Calculated properties

BaGa4O7 (P63/m) by HISS → calculated VBM–CBM gap 6.06 eV
Pd4AuCu, (110) film, about 12 Å thick, with Li for the outermost Au by r2SCAN → calculated VBM–CBM gap 0.00 eV
BSe (R-3m), sheet, 4 layers by r2SCAN+D3(BJ) → calculated VBM–CBM gap 2.28 eV
WMoVSe6 (#8) by LDA → calculated VBM–CBM gap 0.00 eV
Hf5NbIn2 (#139), (100) surface, d_slab = 10.8 Å by HSE06 → calculated VBM–CBM gap 0.00 eV
NbCo2Te3 (#11), two-dimensional (2D) nanosheet, 1-layer slab by HSE06 → calculated VBM–CBM gap 0.00 eV
YIr4Ga6, (001)-oriented film, with a thickness of about 9 Å, orientation given in the ordered crystal's own axes by sX-LDA → calculated VBM–CBM gap 0.00 eV
Pd8In, (110)-oriented film, approx. thickness: 12 Å, orientation: {100} (parent cubic basis), substitution: Pt for outermost Pd by r2SCAN → calculated VBM–CBM gap 0.00 eV